DFT results

* Ga4As3Sb in Cm, +1.5% biaxial strain in the (001) plane, other dimensions held: PET-OMat-S (machine-learned potential) E<sub>strain</sub> 4.493 meV atom⁻¹, mean in-plane stress σ<sub>∥</sub> (positive = tensile) 1.833 GPa
* Hf1 O3 Sn1, two-dimensional crystal: HSE06@PBE theoretical E<sub>gap</sub> 4.66 eV
* Mo3 Ni2 Si10 in I4/mmm, No. 139, in the Co<sub>3</sub>Ni<sub>2</sub>Si<sub>10</sub> lattice: DFT-PBE average nearest-neighbor distance ⟨d<sub>NN</sub>⟩ 2.293 Å, Mo-site bond length averaged over the 8 nearest neighbours 2.386 Å
* ordered GaTe<sub>0.5</sub>Se<sub>0.5</sub> in P-3m1, No. 164, +0.75% uniaxial strain parallel to [1-100]: PBE+D3(BJ) lowest zone-center optical phonon frequency (negative if imaginary) 19.42 cm-1